r2SCAN on HSE06 geometries predicts that a complex of S replacing C and Ti replacing Si in 4H-SiC (4H polytype, charge 0, spin 1, on the quasi-cubic site of C and the quasi-cubic site of Si, about C3v symmetry, nucleus: Si with 4 C at 1.83 to 1.94 Å, 2.71 Å from the atom with the most spin, mean of 3 alike) has a N↑ − N↓ in the atom's Voronoi cell of 0.032 electrons. DFT-HSE06 gives N on O's site next to interstitial Cu in monoclinic HfO2 (P21/c) (charge +1, spin 1/2, on the O site with 3 Hf at a mean 2.08 Å, about C1 symmetry, nucleus: Hf with 6 O at 2.03 to 2.31 Å and 1 N at 2.09 Å, 3.19 Å from the atom with the most spin) a N↑ − N↓ in the atom's Voronoi cell of 0.005 electrons and a d contribution to the site's PAW-sphere spin magnetisation of 0.004 electrons.